Calculated properties

formula; space group; system; theory; remark; result; experiment
ZrNi2Cd3; P6/mmm, hexagonal; -; r2SCAN; -; formation enthalpy 0.10 eV atom⁻¹; -
YAlGeO5; Pbam, orthorhombic; +4.5% biaxial strain in the (010) plane, other dimensions held; r2SCAN; doubtful; hole eff. mass (directional harmonic avg.) 3.908 m_0; -
BaAg2IrF8; P2/m, monoclinic; +3% biaxial strain in the (100) plane; PBEsol; -; magnetic moment per atom 0.08 μB per atom; -
La5Cu4Al; P4/mmm, tetragonal; -; r2SCAN; -; bulk modulus B 55 GPa; -
CrV2CN2; Fmmm, orthorhombic; -; LDA; -; magnetic moment per atom 0.00 μB per atom; -
Ir2PtAl3; Cmmm, orthorhombic; -; PBEsol; -; formation enthalpy -0.92 eV atom⁻¹; -
Ni5GaSe2; I4/mmm, tetragonal; -1% biaxial strain in the (001) plane; LDA; -; computed band gap 0.00 eV; -
TiSe2; R-3m; -; rev-vdW-DF2; -; bulk modulus B 34 GPa; -
Li3AgH4Se4; P2, monoclinic; -; r2SCAN; -; hole eff. mass (directional harmonic avg.) 0.758 m_0; -
LiNbO3-type MgTiO3; R3c; +2.25% uniaxial strain along [1-100]; HSE06; -; "lattice constant a 5.135 angstrom; c-axis lattice parameter 13.64 angstrom; ρ_calc 3.903 g/cm³; mean NN distance 1.881 angstrom; minimum first-shell distance around Mg 2.039 angstrom; distance from magnesium to the furthest atom in its first coordination sphere 2.169 angstrom"; "MgTiO3 (LiNbO3-type, R3c): a = 5.077, c = 13.716 Å (quenched from 21 GPa and 1600 °C, measured at ambient pressure, powder X-ray diffraction); unstrained MgTiO3 (R-3): density = 3.89 g/cm³"
BaMoS4; I4_1/a, tetragonal; -; HSE03; -; computed band gap 1.68 eV; -
NiAg2Sn4; C2/m, monoclinic; -; PET-OMat-S (machine-learned potential); -; bulk modulus B 66 GPa; -
CmCl3; P6_3/m, hexagonal; -; r2SCAN; -; volume per atom 25.2 Å^3/atom; -
TaTiSn2Se8; C2/m, monoclinic; -; PET-OMat-S (machine-learned potential); -; formation enthalpy -0.62 eV atom⁻¹; -
Cr5Co; Cmmm, orthorhombic; -; PET-OMat-S (machine-learned potential); without LO-TO splitting; highest Γ-point phonon frequency 309 cm⁻¹; -
Bi3RuFe2O9; P-3m1, trigonal; -; HSE06; -; magnetic moment per atom 0.73 μB per atom; -
Ti3Co2Au3; P-62m, hexagonal; +2.25% shear strain between [11-20] and [0001]; PBEsol; -; "electronic density of states near the Fermi level (within about 0.2 eV) 0.759 states/eV per atom; E(ε) − E(0) 1.441 meV per atom; shear stress component 1.408 GPa"; -
Ag3O2; R-3m, rhombohedral; -; r2SCAN; -; bulk modulus B 45 GPa; -
ScHfCoZn; P4mm, tetragonal; spins alternating (110) planes; PBEsol; -; "electronic density of states near the Fermi level (within about 0.4 eV) 0.778 states/eV per atom; relative energy (reference: run with ferromagnetic initial moments) -2.04 meV per Co atom"; -
Cs4SnO4; C2/m, monoclinic; -; LDA; -; computed direct gap Eg,dir 1.174 eV; -
CaAgZnSi2; I-4m2, tetragonal; -; HISS; -; volume per atom 18.5 Å^3/atom; -
FrAg2CuS2; C2/m; -; HSE06; -; formation enthalpy -0.57 eV atom⁻¹; -
ZrSi5C6; P-4m2; -; LDA; -; hole eff. mass (directional harmonic avg.) 0.658 m_0; -
Ba2TlNbO6; R-3, rhombohedral; +1.6% uniaxial strain along [0001]; HSE06; -; computed band gap 3.67 eV; -